Computed values

compound	space group	case	method	static dielectric constant ε0
ordered Ga0.4In0.4Al0.2N	R-3m	-	PBEsol	47
BaAl2Se2Te2	Cccm	-	r²SCAN	10
strontium dialuminate (SrAl4O7)	C2/c	+2% (001) biaxial strain	r²SCAN	8
Sn3AsO4F3	R3	-	PBEsol	18
Tl2PdCl3Br	Amm2	+1.6% uniaxial deformation along [001], cell otherwise fixed	PBEsol	13
BaMgAsF	P4/nmm	-	r²SCAN	14
YGaAl2N4	Pmm2	+3.6% uniaxial deformation along [010], cell otherwise fixed	r2SCAN+D3(BJ)-ATM	11
Ba2ReH7	Cm	-	PBEsol	12